First-principles data

When the point defect H_O (1-fold site) in shcherbinaite (V2O5) (5% H) is calculated with HISS, the calculated electronic gap between occupied and empty levels is 3.272 eV, the total magnetization of the cell is 1 μB and the highest spin magnetic moment among all atomic sites is 0.762 μB.